Computed values

When monoclinic LiSn2O6H3 in Cm is calculated with HSE06+D3, the strongest Raman line above 50 cm⁻¹ in HSE06 is 2503 cm⁻¹, the scattering efficiency of the strongest Raman line above 50 cm⁻¹ in HSE06 is 208.8 10⁻⁹ per cm and steradian, the scattering efficiency of all the Raman lines above 50 cm⁻¹, longitudinal ones aside, in HSE06 is 478.9 10⁻⁹ per cm and steradian, the share of the strongest Raman line in the spectrum's area, in HSE06 is 44 % and the highest vibration at Γ, without the longitudinal shift, in HSE06 is 2531 cm⁻¹.